DFT results

| compound | symmetry | functional | remark | result |
|---|---|---|---|---|
| Ta3Te2 | I4/mmm | r2SCAN+D3(BJ) | - | average volume per atom 22.1 Å³/atom |
| KLi₂P | R3m, no. 160 | RPA@r2SCAN | - | E_f -0.65 eV per atom |
| SnAs | P6₃/mmc, no. 194 | r2SCAN | doubtful: two programs disagree under PBEsol | average volume per atom 28.7 Å³/atom |
| W₄Si₃C | Fmm2, no. 42 | LDA | - | electronic density of states near the Fermi level (within about 0.4 eV) 0.353 states/eV per atom |
| Zr₃ON | R-3, no. 148 | r2SCAN | - | E_f -1.96 eV per atom |
| Zr₃CuAu₂Ga₃Sn₃ | P-1, no. 2 | HSE06 | - | electronic density of states near the Fermi level (within about 0.4 eV) 0.314 states/eV per atom |
| Na3LiCl4 | Imm2 | PBEsol | - | E_f -1.80 eV per atom |
| MgCd3S2Se2 | R3m | LDA | - | average volume per atom 20.3 Å³/atom |